Q: What does r2SCAN give for Sr$_2$LaGaO$_5$ [Fmmm]?
A: The E$_{form}$ is -2.98 eV per atom.